Simulation summary

| Formula | Case | Theory | Bader charge of the Br atom (defect charge +2) [e] | Bader charge of the Br atom (defect charge +1) [e] | Bader charge of the Br atom (defect charge 0) [e] | Bader charge of the Br atom (defect charge -1) [e] |
|---|---|---|---|---|---|---|
| zinc-blende BN | Br_N | r2SCAN meta-GGA | -0.69 | -0.66 | -0.66 | -0.64 |